compound & functional & nearest surface Rh distance from adsorbate C [Å] & d(C–C) in the adsorbate [Å] & intramolecular C–F bond length of the adsorbed species [Å] \\
\hline
CCF$_3$* on Rh(100) & rev-vdW-DF2 & 2.10 & 1.52 & 1.36 \\